Computed values

At the HSE06 ΔSCF on r²SCAN+rVV10 geometries level, a surface Mg atom (bonded to 5 O, and to O of the adsorbate; 1.1 Å below the adsorbate-free surface's top heavy atom; one of 3 alike) beside reacted atomic O (turned into HO2 (with OH from the slab, on Mg)) on hydroxylated MgO(111) surface with 13.1 bridging OH groups per nm² (coverage 1.09 × 10¹⁴ cm⁻²) (remark: its calibration, in a metal, may not carry over; other products may be lower) shows an EB(Mg 2p3/2) (adsorbate-free surface E_vac = 0, calibrated to one experimental line) of 51.67 eV.